DFT results

When trigonal Co3Ir2Pt in P3m1, no. 156 is calculated with r²SCAN, the total magnetic moment per atom is 0.00 μ_B/atom. We ran r²SCAN on a (0001) slab of rhombohedral Ta6Au7C4 in R-3m, no. 166 and found that its ΔE_ads of undissociated H2O at the r²SCAN level is -0.35 eV.